Task: estimate the RPBE ΔSCF on r2SCAN+rVV10 geometries result for a C atom (bonded to 3 H and N; C-N 1.45 Å; one of 4 alike) of intact adsorbed Sn(NMe2)4 on bare Ru(0001) (coverage 0.99 per nm²) (remark: its lab check passed, but had no case like this; partly dissociated, with a bond stretched by over 18%; at best metastable, as a reacted form is lower).
Answer: C 1s binding energy (referenced to the Fermi level, calibrated to one measured line) 284.79 eV

Q: What does HSE06 ΔSCF on r2SCAN+rVV10 geometries give for a C atom (bonded to N and 3 C; C-N 1.46 Å, C-C 1.54 to 1.55 Å) of intact adsorbed W(NtBu)2(NMe2)2 on bare, unpassivated (0001) surface of the α polymorph of Al2O3 (adsorbed at a surface density of 0.73 × 10¹⁴ per cm²) (remark: its lab check passed, but had no case like this)?
A: The C 1s core-electron binding energy (CEBE) from the adsorbate-free substrate's vacuum level on a scale anchored to one measured line is 292.41 eV.